DFT results

HSEsol run on MnAu2Ag (100) surface (I-4m2, No. 119), 6.0-Å-thick slab (remark: doubtful: it includes the strain energy of another functional's geometry) finished: surface energy = 1.3 J/m²
r2SCAN run on ordered Sr0.25Ca0.75O3 (C2, No. 5) finished: volume = 13 Å³ per atom